DFT results

formula & space group & case & method & remark & result \\
\hline
Sc3Cu2Ga & P-3m1 & (11-20) surface & PET-MAD, on structures that it relaxed and DFT didn't & on (11−20), with the saddle 0.99 eV below the gas & dissociative adsorption barrier of gas-phase H2O (MLIP, on MLIP-relaxed structures) 0.00 eV \\
TiIn & P4/mmm, No. 123 & (101) surface plane & PET-MAD, on structures that it relaxed and DFT didn't & on (101), with the saddle 0.19 eV below the gas & dissociative adsorption barrier of gas-phase H2O (MLIP, on MLIP-relaxed structures) 0.00 eV \\
V4Ge2C & P-62m, No. 189 & (11-20) surface plane & PET-MAD, on structures that it relaxed and DFT didn't & on the VGe side of (11−20), with the saddle 1.18 eV below the gas & dissociative adsorption barrier of gas-phase H2O (MLIP, on MLIP-relaxed structures) 0.00 eV \\
RuNbO4 & I4_1md, No. 109 & (100) surface plane & PET-MAD, on structures that it relaxed and DFT didn't & on (100), with the saddle 0.31 eV below the gas & dissociative adsorption barrier of gas-phase H2O (MLIP, on MLIP-relaxed structures) 0.00 eV \\
VAlB & Cmcm, No. 63 & (010) surface plane & PET-MAD, on structures that it relaxed and DFT didn't & on (010), next to Al & dissociative adsorption barrier of gas-phase H2O (MLIP, on MLIP-relaxed structures) 0.06 eV; ΔE‡(H2O* dissociation, MLIP//MLIP) 0.66 eV; energy of the H2O dissociation transition state, optimised and evaluated with a machine-learned interatomic potential 0.06 eV; machine-learned force field (MLFF) energy of side-by-side H2O dissociation products at MLFF-optimized geometries -1.16 eV \\
GdIr2B2 & Fddd, No. 70 & (111) surface plane & PET-MAD, on structures that it relaxed and DFT didn't & on (111), with the saddle 1.17 eV below the gas & dissociative adsorption barrier of gas-phase H2O (MLIP, on MLIP-relaxed structures) 0.00 eV \\
Ti3InN & Pm-3m, No. 221 & (100) surface plane & PET-MAD, on structures that it relaxed and DFT didn't & on the Ti2N side of (100), with the saddle 0.40 eV below the gas & dissociative adsorption barrier of gas-phase H2O (MLIP, on MLIP-relaxed structures) 0.00 eV \\
Zr3GeO8 & I-42m, No. 121 & (001) surface plane & PET-MAD, on structures that it relaxed and DFT didn't & on the second side of (001), with the saddle 0.95 eV below the gas & dissociative adsorption barrier of gas-phase H2O (MLIP, on MLIP-relaxed structures) 0.00 eV \\
antiperovskite Ti3TlN & - & (100) surface plane & PET-MAD, on structures that it relaxed and DFT didn't & on the Ti2N side of (100), with the saddle 0.41 eV below the gas & dissociative adsorption barrier of gas-phase H2O (MLIP, on MLIP-relaxed structures) 0.00 eV \\
Rh4GaGe3 & R3, No. 146 & (10-11) surface plane & PET-MAD, on structures that it relaxed and DFT didn't & on the first side of (10−11), O next to Ge, H to Rh & dissociative adsorption barrier of gas-phase H2O (MLIP, on MLIP-relaxed structures) 0.67 eV; ΔE‡(H2O* dissociation, MLIP//MLIP) 1.11 eV; energy of the H2O dissociation transition state, optimised and evaluated with a machine-learned interatomic potential 0.67 eV; machine-learned force field (MLFF) energy of side-by-side H2O dissociation products at MLFF-optimized geometries 0.22 eV \\
cubic spinel cadmium indium oxide & - & (100) surface plane & PET-MAD, on structures that it relaxed and DFT didn't & on (100), with the saddle 0.58 eV below the gas & dissociative adsorption barrier of gas-phase H2O (MLIP, on MLIP-relaxed structures) 0.00 eV \\
C15 CaNi2 & Fd-3m, No. 227 & (111) surface plane & PET-MAD, on structures that it relaxed and DFT didn't & on (111), with the saddle 0.88 eV below the gas & dissociative adsorption barrier of gas-phase H2O (MLIP, on MLIP-relaxed structures) 0.00 eV \\